Computed values

Tl2Ge2O7 (Fd-3m) | DFT-r2SCAN | density: 9.07 g/cm³ | energy above the convex hull of competing phases: -5 meV per atom | cohesive energy (E_coh): 4.24 eV atom⁻¹
coesite (SiO2) (C2/c) | DFT-r2SCAN | density: 2.90 g/cm³ | energy above the convex hull of competing phases: 14 meV per atom | cohesive energy (E_coh): 6.46 eV atom⁻¹; vs lab value: density = 2.27 g/cm³ (α tridymite), cohesive energy = 6.3685 eV per atom (coesite, 0 K)
Os3Hf2Ge (R-3m) | DFT-r2SCAN | density: 16.86 g/cm³ | energy above the convex hull of competing phases: 230 meV per atom | cohesive energy (E_coh): 7.19 eV atom⁻¹ | Fermi-level density of states: 0.78 per eV per atom
Ga9Hf2Y (P4/mmm) | DFT-r2SCAN | density: 8.48 g/cm³ | energy above the convex hull of competing phases: 43 meV per atom | cohesive energy (E_coh): 3.96 eV atom⁻¹ | Fermi-level density of states: 0.30 per eV per atom
Ta6NaC6F2 (P-4m2) | DFT-r2SCAN | density: 11.33 g/cm³ | energy above the convex hull of competing phases: 70 meV per atom | cohesive energy (E_coh): 7.57 eV atom⁻¹ | Fermi-level density of states: 0.19 per eV per atom
V3MnN4 (Pm-3m) | DFT-r2SCAN | density: 6.09 g/cm³ | energy above the convex hull of competing phases: 114 meV per atom | cohesive energy (E_coh): 5.60 eV atom⁻¹ | Fermi-level density of states: 0.61 per eV per atom
zinc orthosilicate (I-42m) | DFT-r2SCAN | density: 4.31 g/cm³ | cohesive energy (E_coh): 4.94 eV atom⁻¹; vs lab value: Zn2SiO4 (willemite, R-3): density = 4 g/cm³ (specific gravity of mineral)
LiTa4ON2 (R-3m), no spin | DFT-r2SCAN | density: 12.72 g/cm³ | cohesive energy (E_coh): 6.76 eV atom⁻¹ | Fermi-level density of states: 0.532 per eV per atom